pyrite-type CoSe2 was studied in DFT-r2SCAN, where its volume magnetization μ0M equals 0.23 T and its spin polarization of the density of states at the Fermi level equals 99 %. MnZrSe4 (C2/m) was studied in r²SCAN+rVV10, where its volume magnetization μ0M equals 0.25 T and its spin polarization of the density of states at the Fermi level equals 67 %.